{"compound": "BaYFe2O5", "space_group": "Pmma, No. 51", "method": "r2SCAN+U", "calculated bandgap [eV]": 1.34}
{"compound": "fluorite-type cobalt disilicide", "space_group": "Fm-3m, No. 225", "method": "r2SCAN with the RPA's correction", "RPA-corrected average energy of a set of vacancies [eV]": 1.57}
{"compound": "scheelite LuCrO4", "method": "r2SCAN+U", "bulk modulus K [GPa]": 166}
{"compound": "Sr2MnTiO6", "space_group": "Fm-3m, No. 225", "method": "r2SCAN+U, with faces that a learned potential relaxed and DFT didn't", "formation energy of a 5 nm nanoparticle from MLIP-relaxed slabs (no DFT relaxation) [eV per atom]": -2.883}